DFT results

With PET-OMat-S (machine-learned potential), we obtain for PSi2Ti3Zr3 [P-62m, hexagonal] (remark: without LO-TO splitting) a maximum zone-center phonon frequency (no LO-TO splitting) of 404 cm-1.